compound, case, functional, density of states N(E) averaged over approximately E_F ± 0.4 eV [states/eV per atom]
hexagonal pentatitanium trisilicide, "Li on the Ti site (Li(Ti)) (15-fold site), 1/20 substitution", GGA-PBEsol, 0.681